{"formula": "N2TaW(11-20) surface", "sg": "No. 156", "case": "7.6 Å film", "xc": "DFT-PBE", "vacuum work function [eV]": 3.65}
{"formula": "Na2O4SnZn", "sg": "No. 12", "xc": "SevenNet-0 (machine-learned potential)", "lowest Γ-point phonon frequency excluding acoustic modes (imaginary reported as negative) [cm^-1]": 128.8}